DFT results

Formula, Case, Functional, Remark, Lower bound for the imaginary wavenumber at the transition state [cm^-1]
β-Si3N4(10-10) slab capped with 4.5 NH2/nm² and 4.5 NH/nm², "etch step (*N)2SiF2 + HCl(g) → (*N)SiClF2 + *NH (HCl breaking the Si-N back bond; once the site has reacted with 1 HF), 1.32 nm² cell", r2SCAN+rVV10, the saddle covers only a later part of the step; so low a frequency is only rough, 61
"Ge(100)-(2×1), with one H on each dimer atom", "etch step (*Ge)GeBr3 → *GeBr + GeBr2(g) (GeBr2 leaving; once the site has reacted with 2 HBr), 1.28 nm² cell", r2SCAN+rVV10, the saddle covers only part of the step; so low a frequency is only rough, 74
low-cristobalite SiO2(101) surface with 4.9 Cl per 100 Å², "etch step (*O)3SiCl + Cl2(g) → (*O)2SiCl2 + *OCl (Cl2 breaking the Si-O back bond), 1.63 nm² cell", r2SCAN+rVV10, so low a frequency is only rough, 156
"fluorinated bixbyite-phase In2O3(111), surface F density 10.1 nm⁻²", "etch step *InF3 + HF(g) → *InF3-F + H (on 1 O) (HF splitting its H-F bond), at a site with one In that starts bonded to O at 2.09, O at 2.17, O at 2.29, F at 2.11, F at 2.16 and F at 2.24 Å, 1.78 nm² cell", r2SCAN+rVV10, "the surface has many forms, and lower ones may exist; so low a frequency is only rough", 94
clean wurtzite ZnO(10-10) surface, "etch step SF4(g) → F (on 2 Zn) + SF3 (on 1 O) (SF4 breaking its S-F bond), 1.34 nm² cell", r2SCAN+rVV10, the saddle covers only a later part of the step; so low a frequency is only rough, 76